Computed values

As measured, Si0.5Ge0.5 (alloy, amorphous) has an optical gap of 1.43 eV (film, hydrogenated a-Si,Ge:H, about 50 at.% Ge, magnetron sputtered, Tauc plot). With optB88-vdW, we obtain for SiGe (R-3m) (+0.75% biaxial strain in the (0001) plane) a calculated electronic band gap of 0.29 eV.
Measurements on ZrO2 (phase not stated) find a formation enthalpy of -1100 kJ/mol, or -3.8 eV/atom (298 K). With DFT (r2SCAN), we obtain for rutile-type zirconia an E_f of -3.69 eV atom⁻¹.
With DFT (PBE), we obtain for Al₃As₂P (P3m1) (+1.5% biaxial strain in (112̄0), no Poisson relaxation) an average nearest-neighbour interatomic distance of 2.452 Å, a d_min(P–first shell) of 2.414 Å and a longest P–neighbour distance in the first coordination sphere of 2.458 Å.
Calculations on the magnesium lanthanum oxide MgLa₂O₄ (I4/mmm) with DFT (r2SCAN) yield an orientationally averaged effective hole mass (harmonic average) of 1.802 m_e.
With DFT (PBEsol), we obtain for Nb3TiO8 (P-43m) a lowest zone-center optical phonon frequency (negative if imaginary) of -58.69 1/cm.
Calculations on K3TaO8 (I-42m) with DFT (PBEsol) yield a volume of 15.0 Å³ per atom.
Calculations on the lanthanum bismuth aluminum oxide LaBiAl₂O₆ (I4̄2m) with LAK yield a conduction-band effective mass of 0.32 m_e.
Calculations on Ge₄SSe₂Te (Pm) with DFT-LDA yield a conduction-band effective mass of 0.26 m_e.